We ran DD-PBE0 on HSE06 geometries on the ($\mathrm{N_{O}}$ + $\mathrm{V_{Mg}}$) complex in magnesium monoxide (charge -1, spin 1, about C2v symmetry, nucleus: Mg with 5 O at 2.01 to 2.09 Å and 1 N at 2.24 Å, 2.24 Å from the atom with the most spin) (remark: the isotropic part lacks core polarization) and found that its isotropic part of the ²⁵Mg hyperfine tensor is -0.58 MHz and its ²⁵Mg axial hyperfine parameter b (A∥ = a + 2b) is -0.93 MHz.